Calculated properties

crystal, system, theory, remark, ¹¹⁵In NMR quadrupolar coupling parameter C_Q [MHz]
a-InGaZnO₄ (cooling rate 3 K/ps), "In atom (bonded to 5 O; 3.65 Å from the defect) at an O vacancy (charge 0; the missing O was bonded to 1 Ga and 2 Zn; nearest metals Zn at 1.5 Å, Ga at 1.7 Å, Zn at 1.9 Å, Zn at 3.2 Å and Zn at 3.5 Å)", HSE06 on r²SCAN geometries, "such values missed their lab check, which had only other elements; a learned potential made the glass", 254